Calculated properties

When the Si–Si oxidation reaction between the ClO⁻ anion and the SiF₃–SiH₃ molecular cluster model of silicon in water (3 further explicit waters, etchant at 1 mol/L, an alternative to the lowest path found, multistep oxidation) is calculated with DLPNO-CCSD(T)/CBS//B3LYP-D4 plus ωB97M-V/SMD solvation (remark: this method missed its lab check; rough, as a constrained structure stands in for a saddle; only the oxidant's O transfer was searched, and its Cl transfer may be much faster), the Gibbs energy barrier at 25 °C (largest rise from the reactants or any minimum reached first) is 73.7 kJ/mol.
We ran rev-vdW-DF2 on the step ZrI* → Zr* + I* on ZrSi₂(021) (Si termination, axes c < a < b) and found that its Zr-I distance in the transition state (breaking bond) is 4.31 Å, its magnitude of the transition state's imaginary frequency (rigid slab) is 51 cm-1, its net Bader charge on the adsorbate in the transition state is 0.56 e and its zero-point correction to the forward barrier is -0.01 eV.
We ran ωB97M-V//r2SCAN+rVV10 on the etch step (*Br)2(*O)2(*OH)3YBr → the surface without it + YBr3(g) (YBr3 leaving; once the site has reacted with 3 HBr) on bare bixbyite-type Y₂O₃(111) (1.94 nm² cell) (remark: not checked against measurements) and found that its reaction energy (to the separated products) is 6.16 eV.
We ran r2SCAN+rVV10 on the band of the C-H stretch of CH2 bonded to C and Ga (mixed with the C-H stretch of CH3 bonded to C; the higher in wavenumber of 2 such; one mode per cell) at the reacting site after the step O-H* + GaEt3 → O-GaEt2* + C2H6 on hydroxylated monoclinic HfO2(-111), with 2.3 terminal OH and 2.3 bridging OH per nm² (1.3 nm² cell) (remark: such values missed their lab check in r2SCAN+rVV10; the product may have lower forms) and found that its harmonic wavenumber is 3023 cm-1, its anharmonic wavenumber (Morse estimate) is 2888 cm-1 and its harmonic wavenumber with D in place of H is 2225 cm-1.
We ran HISS on H at an interstitial site in amorphous In-W oxide (In:W = 14:1 at. ratio) (Fermi level at the conduction band minimum, against ½H2) (remark: a learned potential made the glass; not checked against measurements; single trapped electrons weren't searched, and may be lower in hybrids) and found that its standard deviation over samples of the formation energy at the most stable site (charge +1) is 0.20 eV and its standard deviation over samples of the formation energy at the most stable site (charge -1, counting only the hydride at -1) is 0.23 eV.
When the reaction WH2Cp2* + O* → WH2(Cp)* + cyclo[CH(O)CHCHCHCH]* on W(110) is calculated with rev-vdW-DF2 (remark: this method missed its lab check; an adsorbate's ring lies on the surface, and has nearly left its metal; the saddle is only one stage's, and another may be higher; a lower path, on which other bonds change too, may exist; DFT didn't follow the whole path), the activation barrier from the separately adsorbed reactants is 2.24 eV.
We ran r²SCAN on an O atom (bonded to 1 In, 2 Ga and 1 Zn; 2.51 Å from the defect) at interstitial H (charge -1; as H on metal; nearest metals Ga at 1.6 Å, In at 2.1 Å, Zn at 2.9 Å, Zn at 3.4 Å and Zn at 3.4 Å) in amorphous In-Ga-Zn oxide (In:Ga:Zn = 1:2:1) (remark: such values missed their lab check; a learned potential made the glass; usually not the lowest form at this charge; includes a lasting rearrangement of the glass) and found that its quadrupole coupling C_Q of ¹⁷O is -1.50 MHz and its field-gradient asymmetry η is 0.88.
We ran RPBE-D3//r2SCAN+rVV10 on WCl₅ on a fluorinated β-Ga₂O₃(010) slab with 2.9 terminal and 8.7 bridging F per square nanometre (coverage 0.73 per nm², intact) (remark: not checked against measurements; the surface is metastable, as it has a lower form; at best metastable, as a reacted form is lower in r2SCAN+rVV10; a bond of the surface opens) and found that its adsorption energy (negative if bound) is -1.55 eV.
We ran GGA-PBEsol on t-HfO₂:Lu (P42/nmc) with 6.25% Lu on the cation sublattice and 1.56% charge-compensating V_O on the O sublattice (clamped to the polar phase's (111) plane at +2% biaxial strain, in its own lowest orientation, one quasi-random Hf30Lu2O63 cell) (remark: the same calculation in r2SCAN+rVV10 missed its lab check; the tetragonal cell is distorted, and is tetragonal only on average) and found that its mean static permittivity (at fixed strain) is 28.7, its static permittivity normal to the film (at fixed strain, with its fourfold axis at about 55° to the film's normal) is 25.2, its lowest principal static permittivity (at fixed strain) is 20.5, its middle principal static permittivity (at fixed strain) is 29.9 and its highest principal static permittivity (at fixed strain) is 35.7.
We ran r2SCAN-D4//ωB97X-D3(BJ) on the gas-phase dissociation Co(CO)2(NO)(SMe2) → Co(CO)(NO)(SMe2) + CO (remark: not checked against measurements) and found that its bond dissociation energy at 0 K is 1.78 eV.
When an Al atom (bonded to 3 O at 1.86 to 1.89 Å and 1 Zr at 3.15 Å; 1.7 Å from the defect's centre; 1.6 Å into the amorphous Al2O3 from the interface) at an O vacancy (charge 0; 0.1 Å into the amorphous Al2O3 from the interface) in a stack of ZrO₂ on Al₂O₃ (both amorphous) is calculated with HSE06 ΔSCF (remark: atoms' shifts narrowly missed their lab check; one small model of the interface; the frozen core made Al's shifts 12% off in test molecules), the core-level Al 2p binding-energy shift (relative to the same atom without the defect) is -1.23 eV.
When a Zn atom (bonded to 4 O; 3.37 Å from the defect) at an O vacancy with one H 4.1 Å away (charge -1; as H on metal; the missing O was bonded to 1 In and 3 Zn; the metals nearest to the vacant site are In at 1.4 Å, Zn at 1.8 Å, Zn at 2.1 Å, Zn at 2.7 Å and Zn at 3.3 Å) in amorphous In-Zn oxide (In:Zn = 1:3) is calculated with HSE06 on r2SCAN geometries (remark: such values missed their lab check; a learned potential made the glass; it may ionize in a larger cell; metals trap two of the electrons, and in HSE06 such forms are almost never as stable as charge +1), the quadrupole coupling C_Q of ⁶⁷Zn is 19.5 MHz.
When In-substituted ZnSe (F-43m, Zn-site dopant fraction 6.25%, dopant concentration 1.4×10²¹ cm⁻³) (periodic array of neutral dopants, at the undoped r2SCAN lattice, no spin-orbit coupling) is calculated with HSE06 on r2SCAN geometries (remark: not checked against measurements; its carriers are neither clearly free nor bound; the conduction band edge is ill-defined), the shift on doping of the lowest level into which the conduction band edge splits (majority spin) is -0.523 eV, the spectral weight of the lowest level into which the conduction band edge splits (majority spin) is 75 %, the shift on doping of the second-lowest level into which the conduction band edge splits (majority spin) is 0.781 eV and the spectral weight of the second-lowest level into which the conduction band edge splits (majority spin) is 24 %.
We ran DD-PBE0 on HSE06 geometries on an Ir-for-Zn substitution in B4 OZn (charge +2, spin 1/2, about Cs symmetry, nucleus: O with 1 Ir at 1.92 Å and 3 Zn at 2.03 to 2.11 Å, 1.92 Å from the atom with the most spin) (remark: sensitive to the k-mesh) and found that its isotropic ¹⁷O hyperfine coupling a is -23.8 MHz, its axial ¹⁷O hyperfine coupling b (A∥ = a + 2b) is -16.3 MHz, its quadrupole coupling eQVzz/h of ¹⁷O is 5.28 MHz and its net spin on the atom (in its Voronoi cell) is 0.089 electrons.
We ran rev-vdW-DF2 on r2SCAN+rVV10 geometries on one C atom on isolated graphene with one C6 ring removed and the dangling bonds of its 6 rim carbons each saturated by one H (remark: r2SCAN+rVV10 missed the one such barrier measured; a lower site may be missing; only between two bound sites, not for getting free; leaving the opening costs more; changing places with one of the sheet's atoms may be far easier; partly strain, at r2SCAN+rVV10's lattice constant) and found that its barrier to pass through the sheet from where it lands is 1.85 eV.
We ran ωB97X-D3(BJ) on the gas-phase ligand exchange Rh(C2H4)2(acac) + AlCl3 → Rh(C2H4)2Cl + Al(acac)Cl2 (acac: acetylacetonate) and found that its reaction entropy at 298 K and 1 bar is 17.6 J/(mol K) and its zero-point contribution to the reaction enthalpy is -0.2 kJ/mol.
When Sc on Ga's site next to interstitial H in wurtzite GaN in P63mc (in its lowest form at each charge) is calculated with r²SCAN (remark: not checked against measurements), the relaxation volume (charge +1, Fermi level at the valence band top) is 8.8 Å³, the relaxation volume (charge +1, Fermi level at the conduction band bottom) is 14.6 Å³, the slope of the formation energy with tensile biaxial strain in the (001) plane (charge +1, Fermi level at the valence band top) is -211 meV/%, the slope of the formation energy with tensile strain under uniaxial stress along [100] (charge +1, Fermi level at the valence band top, minimum over orientations) is -88 meV/% and the slope of the formation energy with tensile strain under uniaxial stress along [100] (charge +1, Fermi level at the valence band top, maximum over orientations) is -63 meV/%.
We ran r2SCAN+rVV10//rev-vdW-DF2 on the reaction Mo(N(CH3)2)4(NH3)* → Mo(N(CH3)2)3(NH3)* + N(CH3)2* on Mo/N-terminated β-Mo2N(001) (remark: this method puts whole depositions too far uphill; may include the slab's own magnetism) and found that its reaction energy (each species adsorbed separately) is -1.06 eV.
When the aqueous cleavage of the Si-Ge bond of SiH3-GeH3 (a cluster model of SiGe) by OH⁻ with N(CH3)4⁺ (3 further explicit waters, etchant at 1 mol/L, its parts already together, associative path) is calculated with ωB97M-V/C-PCM//B3LYP-D4 (remark: this method missed its lab check; the change with temperature is unreliable; ωB97M-V's barriers for Ge and SiGe are far above those from measured etch rates), the log10 of the Eyring rate per bond in s⁻¹ (80 °C, 1 mol/L of preassociated etchant) is 5.6.
When a short-circuited Fe(001)/KNbO₃(001)/Fe(001) capacitor with a tetragonal P4mm film (17 cation planes thick, ending in KO, bcc Fe strained to fit the film, abrupt single-domain model, at the interface that the polarization points away from) is calculated with r2SCAN+rVV10 (remark: not checked against measurements), the areal density of contacts from the film's O to the electrode's Fe is 6.3 per nm², the shortest length of contacts from the film's O to the electrode's Fe is 1.85 Å, the mean length of contacts from the film's O to the electrode's Fe is 1.85 Å, the areal density of contacts from the film's K to the electrode's Fe is 31.7 per nm², the shortest length of contacts from the film's K to the electrode's Fe is 2.67 Å and the mean length of contacts from the film's K to the electrode's Fe is 3.37 Å.
We ran HSE on an Y-for-Al substitution neighboring a Ca-for-Al substitution in α-Al₂O₃ in R-3c (charge 0, spin 1/2, about C1 symmetry, nucleus: O with 2 Al at 1.84 to 1.91 Å, 1 Y at 2.10 Å and 1 Ca at 2.23 Å, 2.26 Å from the atom with the most spin) and found that its isotropic ¹⁷O hyperfine coupling a is -55.3 MHz, its axial ¹⁷O hyperfine coupling b (A∥ = a + 2b) is -45.1 MHz, its net spin on the atom (in its Voronoi cell) is 0.269 electrons, its net s spin on the atom (in its PAW sphere) is 0.009 electrons and its net p spin on the atom (in its PAW sphere) is 0.234 electrons.
We ran r²SCAN on a W-for-Hf substitution neighboring a N-for-O substitution in ordered Hf₀.₅Zr₀.₅O₂ in Pc (polar orthorhombic phase, Hf and Zr in alternate (001) planes, charge +3, at a 3-fold site of O, C1 symmetry, local vibrational mode: the 2nd highest of 2) (remark: its lab check passed, but had no case like this; the structure may be metastable in r2SCAN; may lie within the host's longitudinal optical band) and found that its isotope shift of the harmonic wavenumber (¹⁵N in place of ¹⁴N at the defect's N) is -13.8 cm-1 and its isotope shift of the harmonic wavenumber (¹⁸O in place of ¹⁶O at an O 1.46 Å from the defect's N) is -21.5 cm-1.
We ran r²SCAN on an O atom (bonded to 2 Ga and 1 Zn; 2.07 Å from the defect) at interstitial H (charge +1; as a hydroxyl; nearest metals Ga at 2.5 Å, Ga at 2.6 Å, Ga at 2.7 Å, Zn at 2.9 Å and Ga at 2.9 Å) in amorphous Ga-Zn mixed oxide with a molar Ga-to-Zn ratio of 2:1 (remark: not checked against measurements; a learned potential made the glass; includes a lasting rearrangement of the glass; without the cell's charged background, about 0.2 eV higher per unit of positive charge; with the core hole its sign may differ) and found that its initial-state O 1s binding-energy shift (relative to its element's mean in the defect-free film) is 0.22 eV and its initial-state O 1s binding-energy shift (relative to the same atom without the defect) is 0.19 eV.
We ran HSE on a Be-for-B substitution neighboring an Al-for-B substitution in h-BN (at the measured lattice, charge 0, spin 1/2, about C1 symmetry, nucleus: N with 3 B at 1.43 to 1.47 Å, 2.46 Å from the atom with the most spin) and found that its principal ¹⁴N hyperfine value (smallest in size) is 1.14 MHz, its principal ¹⁴N hyperfine value (middle in size) is 1.51 MHz, its principal ¹⁴N hyperfine value (largest in size) is 5.93 MHz and its core-polarization part of the isotropic ¹⁴N hyperfine coupling is -1.44 MHz.
When substitutional Se neighboring substitutional Pt in diamond cubic Si (charge 0, spin 1, about C3v symmetry, nucleus: Si with 4 Si at 2.36 Å, 3.81 Å from the atom with the most spin, mean of 6 alike) is calculated with HSE (remark: the ground state is unsure; sensitive to the k-mesh; rough, as it's sensitive to the k-mesh; the isotropic part lacks core polarization), the isotropic ²⁹Si hyperfine coupling a is -20.4 MHz and the axial ²⁹Si hyperfine coupling b (A∥ = a + 2b) is -1.98 MHz.
We ran r²SCAN on an O atom (bonded to 2 In, 1 Ga and 1 Zn; to 3 In and 1 Zn without the defect; 1.91 Å from the defect) at an O vacancy (charge +2; the missing O was bonded to 1 In, 1 Ga and 1 Zn; nearest metals Ga at 1.8 Å, Zn at 2.1 Å, In at 2.4 Å, Zn at 3.3 Å and In at 3.4 Å) in amorphous In-Ga-Zn oxide (In:Ga:Zn = 5:1:3) (remark: not checked against measurements; a learned potential made the glass; without the cell's charged background, about 0.2 eV higher per unit of positive charge; with the core hole its sign may differ) and found that its initial-state O 1s binding-energy shift (relative to its element's mean in the defect-free film) is 0.21 eV and its initial-state O 1s binding-energy shift (relative to the same atom without the defect) is 0.19 eV.
We ran GGA-PBEsol on P21/c HfO₂ with 18.8% of the cations replaced by Ho, charge-balanced by O vacancies at 4.69% site concentration (stress-free, one quasi-random Hf26Ho6O61 cell) and found that its mean static permittivity (at fixed strain) is 17.5, its lowest principal static permittivity (at fixed strain) is 15.6, its middle principal static permittivity (at fixed strain) is 18.0 and its highest principal static permittivity (at fixed strain) is 19.1.
When the prereaction complex for gas-phase formation of In(CH₃O)₂F and HF from In(CH₃O)F₂ and CH₃OH by protonolysis (singlet) is calculated with r2SCAN-D4//ωB97X-D3(BJ) (remark: not checked against measurements), the enthalpy at 298 K relative to the separated reactants is -96.7 kJ/mol.
When the gas-phase dissociative electron attachment e⁻ + SbMe2(NEtMe) → SbMe(NEtMe) + CH3⁻ is calculated with PBE0-D3(BJ)//ωB97X-D3(BJ) (remark: not checked against measurements), the thermochemical threshold energy at 0 K is 2.45 eV.
When a bilayer of GaSe-type GaInSe2 (Se-Ga-In-Se from the bottom) midway between AbbA BaaB and AbbA CbbC stacking (sites lettered from the bottom, anions in capitals) is calculated with HSE06-D3(BJ) on r2SCAN+rVV10 geometries (remark: not checked against measurements), the electrostatic potential step (vacuum above minus below) is -490.8 mV.
When a 5-atom Sb cluster on H-terminated Ru(0001), H in fcc sites at full monolayer coverage (lowest form found, unreacted with the surface) is calculated with GGA-PBEsol (remark: the same calculation in r2SCAN+rVV10 missed its lab check; includes the adatoms' reaction with the surface's H; a larger cell may hold a lower, longer shape), the binding energy per atom against isolated adatoms (positive if bound) is -0.13 eV and the energy to detach one atom as an isolated adatom is -0.25 eV.
When gaseous Ti(CF3)(OMe)3 (name: trimethoxo(trifluoromethyl)titanium) is calculated with binary-encounter-Bethe (BEB) theory on G0W0 levels//ωB97X-D3(BJ) (remark: not checked against measurements), the electron-impact ionization rate coefficient (Maxwellian electrons, kT = 2 eV) is 2.9e-16 m³/s, the electron-impact ionization rate coefficient (Maxwellian electrons, kT = 3 eV) is 2.9e-15 m³/s, the electron-impact ionization rate coefficient (Maxwellian electrons, kT = 5 eV) is 2.2e-14 m³/s and the electron-impact ionization rate coefficient (Maxwellian electrons, kT = 10 eV) is 1.3e-13 m³/s.